{"formula": "anatase TiO2 with 2 Al for Ti and 1 O vacancy in 8 formula units", "case": "lowest arrangement found, (101) film at 0% biaxial strain, space group P-1, the ideal anatase cell's axes, single domain at 0 K and fixed strain", "xc": "r²SCAN+rVV10 with PBEsol's Born charges and ε∞", "remark": "this method missed its lab check; the anatase cell is partly reconstructed; for one orientation of the dopants", "permittivity between fields of ±1 MV/cm (normal to the film)": 15.3, "polarization induced by 1 MV/cm (normal to the film) [μC/cm²]": 1.27, "energy density stored at 1 MV/cm (normal to the film) [J/cm³]": 0.64}
{"formula": "glassy InGaZnO4", "case": "O atom (bonded to 2 In and 1 Zn; 2.61 Å from the defect) at an O vacancy holding one H (charge -1; as H on metal; the missing O was bonded to 1 In, 1 Ga and 2 Zn; nearest metals Ga at 2.0 Å, In at 2.1 Å, Zn at 2.3 Å, Zn at 2.4 Å and In at 3.6 Å)", "xc": "r²SCAN", "remark": "such values missed their lab check; a learned potential made the glass; it may ionize in a larger cell; metals trap two of the electrons, and in HSE06 such forms are almost never as stable as charge +1", "quadrupole coupling C_Q of ¹⁷O [MHz]": 4.73, "field-gradient asymmetry η": 0.12}
{"formula": "gas-phase reaction SnCl(OiPr)3 → SnCl(OiPr)2 + OiPr", "xc": "ωB97M-V//PBE0-D3(BJ)", "remark": "not checked against measurements", "bond dissociation enthalpy at 298 K [kJ/mol]": 320.2, "Gibbs energy of reaction at 298 K and 1 bar [kJ/mol]": 257, "Gibbs energy of reaction at 500 K and 1 bar [kJ/mol]": 212, "Gibbs energy of reaction at 700 K and 1 bar [kJ/mol]": 167}
{"formula": "bare Mo(110) surface", "case": "MoO2Cl2 adsorbed on a full inhibitor layer of ethanethiol (bound by EtSH → C2H5S* + ½ H2; 5.9 per nm²), less one molecule per cell,, 1.54 nm² of surface per supercell", "xc": "optB88-vdW//r²SCAN+rVV10", "remark": "not checked against measurements; it binds more strongly between the inhibitors; the adsorbed precursor is ionized, so this holds only at about one per cell", "molecular adsorption energy (negative if bound) [eV]": -1.03}
{"formula": "fluorinated α-Al2O3(0001) with 10.2 F/nm²", "case": "ligand transfer F* + SiCl2(CH3)2 → Cl* + SiFCl(CH3)2, which hands Cl to a top Al atom (originally bonded to 2 O and 2 F), periodic surface cell, 1.37 nm² in area", "xc": "transition-state theory on HSE06-D3(BJ)//r²SCAN+rVV10", "remark": "r2SCAN+rVV10 missed its lab check on barriers; the starting site has a lower form", "log10 of the rate of crossing the barrier in s⁻¹ (from the gas at 1 Torr, per free site, 150 °C)": 1.8, "log10 of the rate of crossing the barrier in s⁻¹ (from the gas at 1 Torr, per free site, 250 °C)": 1.6, "log10 of the rate of crossing the barrier in s⁻¹ (from the gas at 1 Torr, per free site, 350 °C)": 1.4, "log10 of the rate constant of crossing the barrier in s⁻¹ (from the adsorbed state, 150 °C)": 6.1, "log10 of the rate constant of crossing the barrier in s⁻¹ (from the adsorbed state, 250 °C)": 7.3, "log10 of the rate constant of crossing the barrier in s⁻¹ (from the adsorbed state, 350 °C)": 8.1}
{"formula": "Pca2₁ ZrO2 with 6.25% Zn on cation sites, compensated by vacancies on 3.12% of O sites", "case": "stress-free, single Zr30Zn2O62 special quasirandom structure, collective polarization reversal through the Pbcm intermediate with oxygen crossing the cation planes", "xc": "r²SCAN+rVV10", "remark": "includes an atom's hop to another site", "volume per cation site (at the transition state) [Å³]": 33.20, "calculated band gap (at the transition state) [eV]": 3.60}
{"formula": "gas-phase reaction InH3(AsH3) → InH3 + AsH3", "xc": "r²SCAN-D4//PBE0-D3(BJ)", "remark": "this method missed its lab check", "bond dissociation enthalpy at 298 K [kJ/mol]": 34.6}
{"formula": "reaction Al(Me-amd)* → Al* + Me-amd* on Ru(10-15)", "case": "Me-amd: N,N'-dimethylacetamidinate", "xc": "RPBE//rev-vdW-DF2", "activation barrier from the adsorbed reactant [eV]": 0.23}
{"formula": "AlN (10-10) face with all top aluminum sites singly occupied by NH2 and all top nitrogen sites singly occupied by hydrogen", "case": "C atom (in C4H10Al; bonded to 2 H, C and Al; one of 2 alike) of the adsorbed product of the step N-H* + AlEt3 → N-AlEt2* + C2H6, coverage 1.08 × 10¹⁴ cm⁻²", "xc": "HSE06 ΔSCF on r²SCAN+rVV10 geometries", "remark": "not checked against measurements; the product may have lower forms", "core-level C 1s binding-energy shift (relative to C bonded to 2 H, C and Al in gaseous AlEt3) [eV]": -1.61}
{"formula": "amorphous indium gallium zinc oxide with an atomic ratio of In:Ga:Zn = 1:1:2", "case": "Ga atom (bonded to 4 O; 3.59 Å from the defect) at an O vacancy holding one H (charge -1; as H on metal; the missing O was bonded to 1 In and 2 Zn; nearest metals Zn at 1.9 Å, Zn at 2.3 Å, Zn at 2.9 Å, In at 2.9 Å and Zn at 3.3 Å)", "xc": "r²SCAN", "remark": "not checked against measurements; a learned potential made the glass; it may ionize in a larger cell; metals trap two of the electrons, and in HSE06 such forms are almost never as stable as charge +1; includes a lasting rearrangement of the glass; without the cell's charged background, about 0.2 eV higher per unit of positive charge; with the core hole its sign may differ", "initial-state Ga 1s binding-energy shift (relative to its element's mean in the defect-free film) [eV]": -0.21, "initial-state Ga 1s binding-energy shift (relative to the same atom without the defect) [eV]": 0.03}
{"formula": "MoSi2", "sg": "I4/mmm", "case": "C11b structure, under a constant hydrostatic pressure of 4 GPa, in tension along [001], other stresses relaxed, stress and strain counted from the hydrostatic state", "xc": "RPBE", "remark": "past the first instability in r2SCAN", "true tensile stress (at 12.5% tensile strain) [GPa]": 33.5, "true tensile stress (at 15% tensile strain) [GPa]": 35.6, "true tensile stress (at 17.5% tensile strain) [GPa]": 36.6, "true tensile stress (at 20% tensile strain) [GPa]": 36.8, "true tensile stress (at 22.5% tensile strain) [GPa]": 36.2, "true tensile stress (at 25% tensile strain) [GPa]": 35.2}
{"formula": "Al3Li", "sg": "Pm-3m", "case": "Li vacancy", "xc": "RPBE + dilute-defect thermodynamics", "remark": "the same calculation in r2SCAN missed its lab check on diffusion in compounds", "effective (Arrhenius) formation energy at 300 °C (stoichiometric crystal) [eV]": 0.56, "effective (Arrhenius) formation energy at 300 °C (0.2 at.% excess Al) [eV]": 0.52, "effective (Arrhenius) formation energy at 300 °C (0.2 at.% excess Li) [eV]": 0.61}